DFT results

an isolated pair of neutral H and Bi atoms, lowest electronic state found, spin-unrestricted; scalar-relativistic r2SCAN; twice the total spin projection (2S_z) at 0.07 Å: 2; twice the total spin projection (2S_z) at 0.1 Å: 2; twice the total spin projection (2S_z) at 0.125 Å: 2; twice the total spin projection (2S_z) at 0.15 Å: 2; twice the total spin projection (2S_z) at 0.2 Å: 2; twice the total spin projection (2S_z) at 0.25 Å: 2
the gas-phase reaction Mg(thd)2 + H2O → Mg(OH)(thd) + Hthd, thd: 2,2,6,6-tetramethyl-3,5-heptanedionato; ωB97M(2)//PBE0-D3(BJ) (remark: not checked against measurements); ΔH(298 K) of reaction: 138.4 kJ mol⁻¹
Ti(CH2)(CH3)Cp2 adsorbed on Si-terminated C54-TiSi2(111); rev-vdW-DF2; shortest adsorbate-to-substrate C–Si bond distance: 1.87 Å; shortest adsorbate-to-substrate C–Ti bond distance: 2.47 Å; longest Ti-C bond length in the adsorbate: 2.43 Å; max. C-C bond length (adsorbate): 1.42 Å
SiH3(NiPr2) adsorbed on the clean W(110) surface, associative (non-dissociative) adsorption at 0.88 nm⁻²; rev-vdW-DF2 (remark: the same calculation in r2SCAN+rVV10 missed its lab check; partly dissociated, with a bond stretched by over 18%; at best metastable, as a reacted form is lower in r2SCAN+rVV10); adsorption energy E_ads (negative = exothermic): -3.20 eV
gas-phase reaction Si(tBu)4 → Si(tBu)3 + tBu; PBE0-D3(BJ); length of the Si-C bond to the dissociating ligand before dissociation: 1.960 Å; summed Wiberg-Mayer bond order to the departing ligand: 0.85; relaxed bond stiffness (inverse compliance) of the bond being cleaved: 202 N/m; q_Bader(LG), reactant (LG = leaving group): -0.67 e; electronic dissociation energy with fragments kept at their geometries in the reactant: 362 kJ mol⁻¹
B2 nickel monoaluminide, yttrium on the aluminum site (Y(Al)); RPBE (remark: not checked against measurements); diagonal component of the isotropic elastic dipole tensor, P11 = P22 = P33 (positive for lattice expansion): 14.5 eV
Mo deposition on a Mo(321) substrate by thermal ALD with sequential exposures to (η5-C5H5)2MoH2 and O3, doses: 10 Pa for 2 s then 100 Pa for 10 s, with 5 s purges; a mean-field microkinetic model on r2SCAN+rVV10//rev-vdW-DF2 (worse than guessing on published processes) (remark: this model missed its lab check; every site acts as a step edge in the model; the precursor already loosens a ligand as it lands; the model has no sink for the precursor's carbon, so any that stays limits growth; saturation is unsure, as dense layers rebuild the surface; self-limited growth, with solid MoO2 favoured); net growth per cycle (GPC) of Mo at 200 °C: 1.6 atoms/nm²; net growth per cycle (GPC) of Mo at 300 °C: 1.9 atoms/nm²
fluorinated silicate glass (SiOF) containing 7 at.% F (Si36F8O68 cell), one Ar atom; rev-vdW-DF2 on r2SCAN+rVV10 geometries (remark: not checked against measurements; the glass is a bond-switching model); gas permeation barrier, taken as the maximum insertion energy along the easiest path through the glass with respect to the free gas (median of 5 supercells): 0.74 eV; median percolation barrier for diffusion through 5 glass cells, each measured from its deepest site: 0.96 eV
glassy Ta2O5, one Ar atom, closest guest–host pair Ar···O at 2.47 Å, in one cell's bottleneck, bounded by a ring of 5 Ta plus 5 O and centred 1.99 Å from the nearest atom of the glass without the guest; PBE0-D3(BJ) on r2SCAN+rVV10 geometries (remark: not checked against measurements; a learned potential made the glass; bonds of the glass change); Ea for permeation (highest transition state on the easiest route through the glass vs. the free gas): 3.33 eV; diffusion activation energy ED (maximum along the most favourable pathway through the glass, measured from the most stable site): 3.02 eV
fluorinated wurtzite ZnO(10-10) with 11.9 F/nm², etch step *ZnF2 + HF(g) → *ZnF2-F + H (on 1 O) (HF splitting its H-F bond), surface unit cell of 1.34 nm²; ωB97M-V//r2SCAN+rVV10 (remark: not checked against measurements; the surface is metastable, as it has a lower form); adsorption energy of the reactant in the initial state, negative when bound: -0.54 eV; ΔE_rxn (separated reactants → product): -0.80 eV
amorphous indium gallium oxide with an atomic In:Ga ratio of 1:1, O atom (bonded to 4 In; 2.67 Å from the defect) at an O vacancy (charge +2; the missing O was bonded to 2 In and 1 Ga; nearest metals In at 2.1 Å, Ga at 2.5 Å, In at 2.6 Å, In at 3.2 Å and In at 3.3 Å); r2SCAN (remark: not checked against measurements; a learned potential made the glass; includes a lasting rearrangement of the glass; without the cell's charged background, about 0.2 eV higher per unit of positive charge; with the core hole its sign may differ); initial-state O 1s core-level binding energy shift relative to the O average in the defect-free film: 0.31 eV; O 1s binding energy shift in the initial-state approximation, relative to the same atom without the defect: 0.10 eV
ordered Sc0.125Al0.875N [Cm], tantalum interstitial (Ta(i)), ordered phase of the alloy, optimal growth conditions for incorporation, Ta chemical potential -0.43 eV relative to its elemental reference; r2SCAN with HSE06 band edges (remark: a lower state may be missing; not converged with the cell's size; the host itself is unstable; the chemical potentials are unsure; not checked against measurements); charge-state -1 formation energy (EF at the VB maximum): 15.14 eV
one Mo atom on free-standing monolayer 1H-NbS2 with one S vacancy in the upper face; r2SCAN+rVV10 on rev-vdW-DF2 geometries (remark: not checked against measurements; a trap on the path costs more to leave; from below, a trap on the path costs more to leave; noisy, as this method makes the sheet falsely magnetic); Eb(top→bottom) through the sheet, referenced to the landing site: 1.67 eV; Eb(bottom→top) through the sheet, referenced to the landing site: 1.73 eV
Si (elemental silicon), nitrogen–oxygen defect pair (N(i)–O(i)), charge +1, Cs symmetry, local vibrational mode: the 6th highest of 6; r2SCAN; harm. freq.: 532 cm^-1; localised-mode wavenumber in the harmonic approximation for ¹⁵N rather than ¹⁴N on the defect's N site: 532 cm^-1; harmonic wavenumber after ¹⁶O → ¹⁸O isotopic substitution of the defect's oxygen: 525 cm^-1
HfSi2 (hafnium disilicide) [Cmcm], silicon self-interstitial (Si(i)); r2SCAN (remark: not checked against measurements); pressure derivative of the migration enthalpy, ∂Hm/∂p, for hops along c: 4.5 Å³; Vineyard prefactor of the jump rate, c-axis hop: 2.9 THz; unstable-mode frequency (magnitude) at the saddle point for diffusion along [001]: 3.9 THz
hydroxylated m-ZrO2(-111) surface (4.5 bridging OH/nm²), reaction O-H* + MoOF4 → O-MoF4(OH)*, at a gas pressure of 10 Pa, in a 1.33 nm² simulation cell; transition-state theory on ωB97M-V//r2SCAN+rVV10 (remark: r2SCAN+rVV10 missed its lab check on sticking probabilities; includes a rearrangement of the surface; other bonds change too; the product can fall back, so it assumes a further step that takes 1 s; with estimated vibrations); log10 of the net rate per site in s⁻¹ at 150 °C, for this reaction in the absence of competing ones: -8.0; log10 of the net rate per site in s⁻¹ at 250 °C, for this reaction in the absence of competing ones: -4.2; log10 of the net rate per site in s⁻¹ at 350 °C, for this reaction in the absence of competing ones: -3.1; log10 of the net rate per site in s⁻¹ at 450 °C, for this reaction in the absence of competing ones: -2.7
NH2/NH-terminated amorphous Si3N4 (4.3 NH2/nm², 4.3 NH/nm²), reaction [C5H7O2]* + Mo(MeCp)(CO)2(NO) → [C5H7O2]Mo(MeCp)(CO)(NO)* + CO (Mo(MeCp)(CO)2(NO) = dicarbonyl(methylcyclopentadienyl)(nitrosyl)molybdenum) at a full inhibitor layer of acetylacetone (enol) (bound by Hacac + NH2* → C5H7O2* + NH3; 3.4 per nm²), at a gas pressure of 10 Pa, in a 1.16 nm² simulation cell; transition-state theory on optB88-vdW//r2SCAN+rVV10 (remark: not checked against measurements; from a constrained structure, not a true saddle; its edge-sharing tetrahedra may be unusually reactive; one patch of a glass that a learned potential made; the slab has a lower form; with estimated vibrations); log10 of the net rate per site in s⁻¹ at 150 °C, for this reaction in the absence of competing ones: -12.0; log10 of the net rate per site in s⁻¹ at 250 °C, for this reaction in the absence of competing ones: -10.0; log10 of the net rate per site in s⁻¹ at 350 °C, for this reaction in the absence of competing ones: -8.7
amorphous In-Ga-Zn oxide (In:Ga:Zn = 1:1:4), O atom (bonded to 1 Ga and 2 Zn; 2.93 Å from the defect) at an O vacancy holding one H (charge +1; as H on metal; the missing O was bonded to 2 Ga and 1 Zn; nearest metals Zn at 1.9 Å, Ga at 1.9 Å, Ga at 1.9 Å, Ga at 3.2 Å and Ga at 3.4 Å); r2SCAN (remark: not checked against measurements; a learned potential made the glass; without the cell's charged background, about 0.2 eV higher per unit of positive charge; with the core hole its sign may differ); initial-state O 1s core-level binding energy shift relative to the O average in the defect-free film: -0.09 eV; O 1s binding energy shift in the initial-state approximation, relative to the same atom without the defect: 0.26 eV
clean (111) facet of Cu, (diisopropylamino)silane adsorbed on a full inhibitor layer of butanethiol (bound by BuSH → C4H9S* + ½ H2; 6.1 per nm²), less one molecule per cell,, 1.48 nm² surface unit cell; r2SCAN+rVV10; smallest adsorbate–inhibitor H–H separation: 2.19 Å; height of the precursor's Si relative to the undisturbed layer's topmost non-H atom: 2.9 Å; net Bader charge on the adsorbed molecule: 0.01 e
In-Ga-Zn oxide (amorphous, 4:2:3 metal atomic ratio), Ga atom (bonded to 6 O; to 5 O without the defect; 2.50 Å from the defect) at interstitial H (charge +1; as a hydroxyl; nearest metals Ga at 2.5 Å, In at 2.5 Å, In at 2.6 Å, Ga at 2.7 Å and In at 2.8 Å); HSE06 on r2SCAN geometries (remark: such values missed their lab check; a learned potential made the glass); ⁷¹Ga quadrupole coupling constant (C_Q): 13.2 MHz
SiH3N(CH3)2 adsorbed on Si-terminated IrSi(011) (axes b < a < c) precovered with 3.8 PF3 per nm², 1.57 nm² surface supercell; rev-vdW-DF2 (remark: this method missed its lab check on clean surfaces); E_ads (negative if bound): -0.73 eV
GaN (P63mc) with Zn on 2.78% of the Ga sites (1.2×10²¹ cm⁻³), periodic array of neutral dopants, at the undoped r2SCAN lattice, no spin-orbit coupling; HSE06 on r2SCAN geometries (remark: not checked against measurements; its carriers are neither clearly free nor bound; the valence band edge is ill-defined); dopant-induced shift ΔE of the lowest-lying sublevel of the minority-spin valence-band edge: -0.226 eV; spectral weight of the lowest-lying minority-spin level derived from the valence-band edge: 29 %; ΔE_VBM (doped − undoped, 2nd-lowest sublevel, minority spin): 0.365 eV; spectral weight of the second-lowest VBM-derived level (minority spin): 68 %
bare NiSi (010) substrate (Pnma axes, b < a, c), reacted Br2 (split into 2 × Br (on Si)), coverage = 0.89/nm2; r2SCAN on r2SCAN+rVV10 geometries (remark: the thin slab distorts; the surface is metastable, as it has a lower form; other products may be lower); work function Φ of the adsorbate/substrate system: 5.05 eV
In-Ga-Zn oxide (amorphous, 2:1:1 metal atomic ratio), O atom (bonded to 2 In and 1 Zn; to 2 In and 2 Zn without the defect; 3.50 Å from the defect) at an O vacancy (charge 0; the missing O was bonded to 2 In and 2 Zn; nearest metals Zn at 1.6 Å, In at 1.9 Å, In at 2.2 Å, Zn at 2.4 Å and In at 3.5 Å); HSE06 on r2SCAN geometries (remark: such values missed their lab check; a learned potential made the glass); C_Q(¹⁷O): -5.65 MHz
amorphous InGaZnO4 of low density (5.24 g/cm³), Zn atom (bonded to 4 O; 3.97 Å from the defect) at an O vacancy (charge 0; the missing O was bonded to 2 Ga and 1 Zn; nearest metals Ga at 1.5 Å, Ga at 1.6 Å, Zn at 1.9 Å, Zn at 3.1 Å and Ga at 3.7 Å); r2SCAN (remark: such values missed their lab check; a learned potential made the glass); C_Q(⁶⁷Zn): 15.4 MHz; electric-field-gradient (EFG) asymmetry η: 0.84
InN [P63mc], slip by 1/3[-1-123] on (11-22), between atomic planes 1.14 Å apart; LDA on r2SCAN geometries (remark: not checked against measurements); unstable stacking fault energy γ_usf with relaxation only normal to the slip plane: 2324 mJ/m²
2×1 reconstruction of the clean Ge(001) surface, reaction Si (second layer) + Ge (top layer) → Si (top layer) + Ge (second layer) (direct exchange between the top two layers; the two bonded atoms swap places directly, with no adatom or vacancy to help), surface cell area 2.56 nm²; rev-vdW-DF2//r2SCAN+rVV10 (remark: not checked against measurements); E_act: 1.41 eV; reverse barrier: 1.07 eV
isolated neutral B–Bi diatomic system, lowest potential curve found, separated-atom asymptote set to zero; scalar-relativistic PBE0 (remark: not checked against measurements); interaction energy ΔE_int at 0.5 Å: 709.1 eV; interaction energy ΔE_int at 0.6 Å: 406.3 eV; interaction energy ΔE_int at 0.7 Å: 240.0 eV
the gas-phase reaction HfCp2(OtBu)2 → HfCp2(OtBu) + OtBu; ωB97M(2)//PBE0-D3(BJ) (remark: not checked against measurements); bond dissociation enthalpy at 298 K: 427.8 kJ mol⁻¹
single Ag adatom on a 3% biaxially compressed Ag(111) surface; PBEsol (remark: the same calculation in r2SCAN+rVV10 missed its lab check on metal adatoms); energy of adsorption from the free atom (negative for stable adsorption): -2.198 eV
rutile TiO2 with 1 Ti replaced by Sc and 1 interstitial lithium in a supercell of 8 formula units, lowest arrangement found, stress-free, space group P-1, the ideal rutile cell's axes a ≤ b, single domain at 0 K and fixed strain; LDA (remark: the same calculation in r2SCAN+rVV10 missed its lab check; functionals disagree on whether it's polar; undoped rutile TiO2 comes out much too soft); differential permittivity along c averaged over fields from −1 to +1 MV/cm: 130; c-axis induced polarization at E = 1 MV/cm: 11.45 μC/cm2; stored energy density at 1 MV/cm along the c axis: 5.38 J/cm³
B3-type GaN with Y at 4.17% cation-site occupancy, zero external stress, random alloy modelled by one Ga46Y2N48 SQS; r2SCAN (remark: not checked against measurements); lattice parameter a: 4.530 Å